Calculated properties

According to LDA on r2SCAN+rVV10 geometries, a Pca2_1 ZrO₂ (001) slab in vacuum (6 cation layers) (polar axis c, 1 by 2 cell, positive face plus 2 OH⁻, negative face plus 2 H⁺, Ta for Zr (1) and N for O (1) per 53 Å² cell, middle-layer dopants) (remark: not checked against measurements; sensitive to the arrangement of H; its sign can depend on which middle layer the dopants took) has a change on doping in the vacuum-level step (polarization's positive face minus polarization's negative face) of -0.07 eV.
According to HSE06, C on O's site next to interstitial H in β-Ga2O3 (C2/m) (on the O site with 3 Ga neighbours at a mean 1.91 Å, net spin 1 μB at charge +2 and 0 μB at charge +1, in a metastable form at charge +1) (remark: it has rearranged away from the named sites; one charge is never the lowest (negative U)) has a mass-weighted displacement ΔQ between the charge states (+2/+1) of 3.21 amu^½ Å and a largest displacement of an atom between the charge states (+2/+1) of 0.57 Å.
According to PBE0-D3(BJ) on r2SCAN+rVV10 geometries, the reaction Si-O + HCl → Si-Cl + H-O of one molecule with one Si-O bond in a-SiOCN (11 at.% H, Si₄₀O₄₀N₁₈C₁₀H₁₄ supercell) (a single typical 1.6 Å bond between the attacked Si (bound to 4 O) and the leaving O (bound to 2 Si, bond angle 142°)) (remark: the glass is a bond-switching model) has a calculated gap of the cell at Γ (before the molecule comes) of 6.67 eV and a calculated gap of the cell at Γ (with the molecule beside it, before it reacts) of 6.68 eV.
At the LAK on r2SCAN geometries level, a Zn atom (bonded to 4 O; 3.73 Å from the defect) at an O vacancy (charge +2; the missing O was bonded to 2 In and 2 Zn; nearest metals Zn at 2.1 Å, In at 2.3 Å, In at 2.3 Å, Zn at 2.4 Å and Zn at 3.5 Å) in amorphous In-Ga-Zn oxide (In:Ga:Zn = 2:1:3) (remark: such values missed their lab check; a learned potential made the glass) shows a quadrupole coupling C_Q of ⁶⁷Zn of -18.3 MHz.
According to HISS, a pair made of substitutional Al and substitutional Al (AlGe–AlGe) in Ge (μ_tot(q = 0) = 0 μB, μ_tot(q = -1) = 1 μB) (remark: a lower electronic state was found; the pair isn't bound at some charges; such values missed their lab check) has a relaxation energy (charge 0, from the geometry of charge -1) of 0.12 eV, a Huang Rhys factor (charge 0, from the geometry of charge -1) of 6.8, an effective phonon energy (charge 0, along the 0/-1 configuration coordinate) of 17 meV, a relaxation energy (charge -1, from the geometry of charge 0) of 0.28 eV, a Huang Rhys factor (charge -1, from the geometry of charge 0) of 9.4 and an effective phonon energy (charge -1, along the 0/-1 configuration coordinate) of 29 meV.
According to HSE06 on r2SCAN geometries, a Ga atom (bonded to 4 O; 2.75 Å from the defect) at an O vacancy (charge +2; the missing O was bonded to 2 In, 1 Ga and 1 Zn; nearest metals In at 2.3 Å, In at 2.6 Å, Zn at 2.7 Å, Ga at 2.7 Å and In at 3.4 Å) in amorphous 2:3:1 indium-gallium-zinc oxide (remark: such values missed their lab check; a learned potential made the glass) has a quadrupole coupling C_Q of ⁷¹Ga of 25.1 MHz.
At the HSE06 ΔSCF on r2SCAN+rVV10 geometries level, a Cl atom (bonded to Al of the surface) of intact adsorbed SiH3Cl on bare α-Al2O3(0001) (coverage 0.73 per nm²) (remark: its lab check passed, but had no case like this; partly dissociated, with a bond stretched by over 18%; at best metastable, as a reacted form is lower; a bond of the surface opens) shows a core-level Cl 2p3/2 binding energy (from the vacuum level of the adsorbate-free surface, calibrated to one measured line) of 204.40 eV.
According to r2SCAN+rVV10, the etch step (*Si)SnF3 → *SiF + SnF2(g) (SnF2 leaving; once the site has reacted with 2 F2; Sn in place of the reacting Si atom) on Si(100)-(2×1), with one F on each dimer atom (1.18 nm² cell) (remark: this method missed its lab check on desorption; may include the relief of strain in an etched pit) has a reaction energy (to the separated products) of 0.23 eV and a desorption energy of the gaseous product of 0.99 eV.
According to DD-PBE0 on HSE06 geometries, Mg on Hf's site next to Y on Hf's site in monoclinic HfO2 (P21/c) (charge 0, spin 1/2, about C1 symmetry, nucleus: Hf with 7 O at 2.09 to 2.26 Å, 3.1 Å from the atom with the most spin) (remark: the isotropic part lacks core polarization) has an isotropic ¹⁷⁷Hf hyperfine coupling a of -6.88 MHz and an axial ¹⁷⁷Hf hyperfine coupling b (A∥ = a + 2b) of 0.32 MHz.
According to HSE06 ΔSCF on r2SCAN+rVV10 geometries, a C atom (bonded to 3 H and C) of intact adsorbed RuCpEt(CO)2 on hydroxylated monoclinic ZrO2(-111), with 4.5 bridging OH per nm² (coverage 0.75 per nm²) (remark: its lab check passed, but had no case like this) has a core-level C 1s binding energy (from the vacuum level of the adsorbate-free surface, calibrated to one measured line) of 289.82 eV.
At the optB88-vdW//rev-vdW-DF2 level, the reaction Ir(C2H4)2Cp(g) + 9/16 N2H4(g) → Ir(s) + 7/8 CpH(g) + 7/4 C2H4(g) + 9/8 HCN(g) + 15/16 H2(g) (remark: this method missed its lab check, putting depositions too far uphill) shows an electronic reaction energy of 0.95 eV, a reaction free energy with each gas at 1 bar (200 °C) of -1.72 eV, a reaction free energy with each gas at 1 bar (300 °C) of -2.19 eV and a reaction free energy with each gas at 1 bar (400 °C) of -2.66 eV.
At the r2SCAN level, a Fe atom occupying an Al lattice site (FeAl) in Al1 N1 (μ_tot(q = +1) = 4 μB, μ_tot(q = 0) = 5 μB) (remark: such energies were too low in their lab check) shows a vertical emission energy if radiative (electron capture at charge +1) of 3.93 eV and a vertical photoionization energy (hole release from charge +1) of 0.98 eV.
According to r2SCAN, a free-standing 3.04 nm thick (111) film of N1 Zr1 (Fm3̄m, no. 225) (thickness 23 atomic layers, two Zr-terminated surfaces, T = 300 K, I ∥ [101̄], resolved by atomic-sphere weights) (remark: magnetic here, unlike the bulk, perhaps spuriously; functionals differ widely on its moments) has a share of the ballistic conductance carried by surface states (over 75% of their weight within 5 Å of the surface) of 6 %.
According to harmonic transition-state theory on r2SCAN+rVV10//rev-vdW-DF2, surface Rh(CH₂CHCH₂)(CO)₂ splitting into Rh(CO)₂ and CH₂CHCH₂, all adsorbed, on Al/Rh-terminated RhAl(110) precovered with 5.9 CH₃ per nm² (supercell area of 1.01 nm²) (remark: the same calculation in rev-vdW-DF2 missed its lab check on clean surfaces' barriers; the barrier may be too high, as the path starts above the reactants' lowest state; the layer rearranges into a higher form than its reference, and a lower one may exist; the saddle is mainly another motion than the bond's breaking; may be too fast, as any rise to the separated fragments isn't counted) has a log10 of the forward rate constant in s⁻¹ (200 °C) of -7.3, a log10 of the forward rate constant in s⁻¹ (300 °C) of -3.7, a log10 of the forward rate constant in s⁻¹ (400 °C) of -1.2 and a log10 of the reaction probability per collision from the gas (300 °C, if the layer doesn't block it) of -0.8.
According to HISS, N on O's site near the interface of amorphous Al2O3 on amorphous InGaZnO4 (6.5 Å into the amorphous InGaZnO4 from interface 1) (remark: one site in one model; the glass itself may hold the carrier; includes a wider rearrangement of the stack; an unsure charge correction; its depth differs with its charge; the same calculation in HSE06 missed its lab check) has a transition level above valence band of amorphous InGaZnO4 (+5/+3) of 2.67 eV and a transition level above valence band of amorphous InGaZnO4 (+5/+2) of 2.62 eV.
According to TASK on r2SCAN geometries, F-43m AlSb containing 5.4×10²⁰ cm⁻³ of C_Al defects (3.12% of Al sites) (regular array of uncharged dopant atoms, r2SCAN+rVV10-optimized cell of the undoped host, spin-orbit effects omitted) (remark: not checked against measurements) has a share of the conduction band edge on C of 8.2 % and a spin splitting of the conduction band edge (minority minus majority) of 0.076 eV.
According to r2SCAN-D4/SMD//B3LYP-D4, the attack of aqueous OH⁻, accompanied by N(CH₃)₄⁺, that breaks the Ge–Ge bond of the Ge cluster model GeH(GeH₃)₂-GeH₃ (reactants plus 3 explicit H2O, preformed etchant complex conc. 1 M, direct non-adduct route) (remark: this method missed its lab check; the change with temperature is unreliable; ωB97M-V's barriers for Ge and SiGe are far above those from measured etch rates) has a log10 of the Eyring rate per bond in s⁻¹ (80 °C, 1 mol/L of preassociated etchant) of -2.8.
At the HSE06 level, a Cr atom occupying a Zr lattice site (CrZr) in ordered Hf₀.₅Zr₀.₅O₂ (Cmmm, no. 65) (remark: this method missed its lab check on levels) shows a zero phonon line (electron capture at charge 0) of 4.11 eV, a relaxation energy (electron capture at charge 0) of 1.07 eV, a mean phonon energy (electron capture at charge 0) of 80 meV, a lower bound on the Huang Rhys factor (electron capture at charge 0) of 13.4, a classical barrier to nonradiative capture (electron capture at charge 0) of 2.15 eV and an emission peak if radiative (electron capture at charge 0) of 3.04 eV.
According to rev-vdW-DF2 on r2SCAN+rVV10 geometries, the reaction Si-O + HCl → Si-Cl + H-O of one molecule with one Si-O bond in ordinary-density a-SiO₂ constructed with a bond-switching algorithm (local geometry of one site selected for a low transition state: Si–O 1.62 Å, Si–O–Si 122°, 4 O nearest neighbours at the attacked Si, 2 Si at the leaving O) (remark: not checked against measurements; the glass is a bond-switching model) has an energy of the molecule beside the bond before it reacts (relative to the free gas and the empty glass) of 0.01 eV.
At the r2SCAN on r2SCAN+rVV10 geometries level, 2H-MoTe2 (P63/mmc) with Sb on 2.08% of the Te sites (5.4×10²⁰ cm⁻³) (bulk layered crystal, periodic array of neutral dopants, at the undoped r2SCAN+rVV10 lattice, no spin-orbit coupling) (remark: not checked against measurements) shows a calculated band gap of the undoped host of 0.878 eV.
At the optB86b-vdW level, a bilayer of BiTeCl (Cl-Bi-Te from the bottom) on BiTeCl (Te-Bi-Cl from the bottom) in AbC AbC stacking (stacking written from the bottom layer up, anion sites capitalized) (remark: not checked against measurements) shows a valence band maximum relative to the vacuum above of -5.942 eV and a conduction band minimum relative to the vacuum above of -4.200 eV.
According to r2SCAN+rVV10, the reaction Al-O + HF → Al-F + H-O of one molecule with one Al-O bond in MgAl₂O₄ (amorphous) (one reaction site chosen for a low transition state: 1.84 Å bond, attacked Al 5-fold coordinated by O, leaving O linked to 2 Al and 1 Mg, making angles of 94° and 141° with the bond) (remark: not checked against measurements; a learned potential made the glass; the search is unsure in glasses with a metal) has an energy of the molecule beside the bond before it reacts (relative to the free gas and the empty glass) of -0.57 eV.
At the r2SCAN+rVV10 on rescaled r2SCAN geometries level, S trapped at a vacancy of Sc in Al1 Sc1 (Pm3̄m, no. 221) (S coordinated by 7 Sc and 3 Al, one Al displaced from its lattice site onto the Sc sublattice) (remark: not checked against measurements) shows a binding energy of interstitial S to the vacancy (positive if they attract, without zero-point energy) of 0.58 eV and a binding energy of interstitial S to the vacancy (positive if they attract, with zero-point energy from r2SCAN) of 0.61 eV.
According to PBEsol ΔSCF on r2SCAN+rVV10 geometries, an N atom (in C9H24HfN3; bonded to 2 C and Hf; one of 2 alike) of reacted Hf(NEtMe)4 (split into C9H24HfN3 (on Mo and O) and C3H8N (on Mo)) on Mo(110), with half a layer of O in threefold hollows (2×1) (coverage 0.55 per nm²) (remark: its lab check passed, but had no case like this; other products may be lower) has a core-level N 1s binding energy (from the Fermi level, calibrated to one measured line) of 397.95 eV.